DFT results

Compound & Method & Remark & Reaction energy for separately adsorbed reactants and products [eV] \\
\hline
the reaction RuOF3* → RuF3* + O* on Ru(0001) & rev-vdW-DF2 & this method puts whole depositions too far uphill & -0.85 \\
splitting of an adsorbed C₂H₄ molecule into 2 CH₂ adspecies on Mo(111) & rev-vdW-DF2 & not checked against measurements & 0.20 \\